Relaxed structures from a DFT study of the reaction NH3(g) → NH2* + H* (dissociative adsorption; NH2 goes to the In adatom and H to the N rest atom) at an adatom and the nearest rest atom (bare In and bare N) on clean InN(000-1)-2×2 with In adatoms

They can include metastable forms and reference structures, such as a clean host or a free molecule. Learned potentials proposed many of the starting structures, and made any amorphous part.

A slab (H21In51N52), relaxed in r2SCAN+rVV10 with the first 45 atoms held:
124
Lattice="12.2549 0 0 -6.1275 10.6131 0 0 0 27.5" pbc="T T F"
H 3.659 0.852 6
H 9.687 2.743 6
H -1.092 3.481 6
H -2.468 4.389 6
H 3.56 6.281 6
H 5.036 7.019 6
H 3.659 7.927 6
H -2.567 9.818 6
H -1.092 10.556 6
N 4.085 0 6.337
N -2.042 3.538 6.337
N 4.085 7.075 6.337
H 10.213 0 6.707
H 1.021 1.769 6.707
H 7.149 1.769 6.707
H 4.085 3.538 6.707
H 1.021 5.307 6.707
H 7.149 5.307 6.707
H -2.043 7.075 6.707
H -5.106 8.844 6.707
H 1.021 8.844 6.707
In 4.085 0 8.457
In 10.213 0 8.457
In 1.021 1.769 8.457
In 7.149 1.769 8.457
In -2.042 3.538 8.457
In 4.085 3.538 8.457
In 1.021 5.307 8.457
In 7.149 5.307 8.457
In -2.043 7.075 8.457
In 4.085 7.075 8.457
In -5.106 8.844 8.457
In 1.021 8.844 8.457
N 2.042 0 9.145
N 8.17 0 9.145
N -1.021 1.769 9.145
N 5.106 1.769 9.145
N 2.042 3.538 9.145
N 8.17 3.538 9.145
N -1.021 5.307 9.145
N 5.106 5.307 9.145
N -4.085 7.075 9.145
N 2.042 7.075 9.145
N -1.021 8.844 9.145
N 5.106 8.844 9.145
In 8.179 0.008 11.3
In 5.104 1.761 11.292
In 11.215 1.767 11.307
In 2.049 3.548 11.299
In 8.18 3.528 11.313
In -1.027 5.301 11.292
In 5.095 5.312 11.311
In -4.083 7.087 11.3
In 2.053 7.069 11.311
In -1.035 8.848 11.313
In 5.105 8.842 11.296
In -4.077 10.596 11.307
N 1.017 1.761 11.929
N 7.15 5.305 11.948
N 1.019 8.845 11.948
N 4.086 0.011 12.033
N 7.135 1.768 12.017
N -2.034 3.545 12.033
N 4.098 3.525 12.008
N 1.003 5.311 12.008
N -2.036 7.063 12.017
N 4.093 7.09 12.028
N 7.131 8.847 12.037
N 4.096 10.599 12.037
In 1.013 1.754 14.058
In 7.147 5.309 14.087
In 1.024 8.843 14.087
In 4.095 0.034 14.198
In 7.109 1.765 14.182
In 4.123 3.504 14.172
In -2.018 3.563 14.198
In 0.973 5.322 14.172
In -2.026 7.039 14.182
In 4.104 7.109 14.195
In 7.099 8.849 14.208
In 4.114 10.573 14.208
N 2.037 3.529 14.692
N 2.029 0.012 14.812
N -1.004 1.764 14.812
N 8.169 3.538 14.771
N 5.112 5.308 14.774
N 2.041 7.081 14.775
N 8.166 7.077 14.774
N -1.021 8.843 14.771
N 2.046 10.611 14.774
N 5.108 1.762 15.082
N -1.028 5.305 15.082
N 5.1 8.833 15.131
In 1.992 3.45 16.804
In 8.106 3.652 16.908
In 5.212 5.294 16.925
In 8.097 6.968 16.911
In 1.979 7.161 16.925
In -0.89 8.846 16.909
In 1.986 10.496 16.911
In 1.969 0.135 16.953
In -0.867 1.772 16.953
In 5.101 1.778 17.364
In -1.01 5.307 17.364
In 5.085 8.806 17.433
N 4.003 3.647 17.706
N 1.157 5.291 17.707
N 7.142 5.308 17.692
N 1.026 8.839 17.692
N 10.149 0.128 17.78
N 1.061 1.838 17.774
N 7.297 1.767 17.751
N 10.139 3.406 17.77
N 3.976 6.886 17.835
N -2.118 7.203 17.751
N -4.964 8.854 17.78
N -2.12 10.484 17.771
In 9.174 1.768 18.902
In 2.99 5.179 18.925
In -3.056 8.829 18.903
H 1.66 2.878 19.512
N 2.024 3.516 20.257
H 2.659 2.975 20.836
H 1.233 3.802 20.823
